{"compound": "Cd2HgTe3", "system": "(100) film, about 14 Å thick ({11-20} on the underlying hexagonal axes)", "method": "HSE06", "ionization potential (IP) [eV]": 5.58}